DFT results

pristine Si(001)(2×1), band of the bend of SiH bonded to three Si (2 modes per cell) at the reacting site after the step H2O(g) → OH* + H* (at the two atoms of one dimer (bare Si and bare Si)), slab model with a cell area of 2.4 nm²; rev-vdW-DF2 (remark: not checked against measurements; the product may have lower forms); out-of-plane IR intensity per cell 0.8 km/mol